Computed values

With ωB97X-D3(BJ), we obtain for the gas-phase reaction Ru(chd)(CO)2 + Si(CH3)(OSiH3)3 → Ru(Si(OSiH3)3)(CH3)(chd)(CO)2 (second reactant: a molecular model of a methyl; surface modeled: a low-k organosilicate; chd: 1,3-cyclohexadiene) a ΔrS(298 K, 1 bar) of -208.7 J/(mol K) and a change in zero-point energy on reaction of 7.9 kJ mol⁻¹. Calculations on the gas-phase reaction Hf(CH3O)3Cp + SiH3NHSiH3 → Hf(N(SiH3)2)(CH3O)2Cp + CH3OH (second reactant: a molecular model of an imide bridge; surface modeled: silicon nitride) with ωB97X-D3(BJ) yield a ΔrS(298 K, 1 bar) of -36.1 J/(mol K) and a change in zero-point energy on reaction of 2.1 kJ mol⁻¹. With ωB97X-D3(BJ), we obtain for the vapor-phase conversion of ZrCl₄ and CH₃ into ZrCl₃ and CH₃Cl by an abstraction mechanism a ΔrS(298 K, 1 bar) of 17.8 J/(mol K) and a change in zero-point energy on reaction of 17.4 kJ mol⁻¹. With ωB97X-D3(BJ), we obtain for the exchange reaction TiI₄(g) + TiCl₄(g) → TiClI₃(g) + TiCl₃I(g) a ΔrS(298 K, 1 bar) of 27.4 J/(mol K) and a change in zero-point energy on reaction of 0.0 kJ mol⁻¹. Calculations on the gas-phase abstraction Cu(iPr-amd) + H → Cu(CH3CH(CH3)NC(CH2)NCH(CH3)CH3) + H2 (iPr-amd: N,N'-diisopropylacetamidinate) with ωB97X-D3(BJ) yield a ΔrS(298 K, 1 bar) of 10.7 J/(mol K) and a change in zero-point energy on reaction of -9.9 kJ mol⁻¹. With ωB97X-D3(BJ), we obtain for the gas-phase reaction Ir(acac)(COD) + SiH₄ → IrH(SiH₃)(acac)(COD) (acac: acetylacetonate, cod: 1,5-cyclooctadiene) a ΔrS(298 K, 1 bar) of -139.5 J/(mol K) and a change in zero-point energy on reaction of 10.2 kJ mol⁻¹. Calculations on the gas-phase abstraction pathway from CuI + SiH₃ to Cu + SiH₃I with ωB97X-D3(BJ) yield a ΔrS(298 K, 1 bar) of -36.0 J/(mol K) and a change in zero-point energy on reaction of 9.6 kJ mol⁻¹. With ωB97X-D3(BJ), we obtain for the oxidative addition IrCl(CO)₂(g) + HCl(g) → IrHCl₂(CO)₂(g) a ΔrS(298 K, 1 bar) of -152.4 J/(mol K) and a change in zero-point energy on reaction of 9.0 kJ mol⁻¹.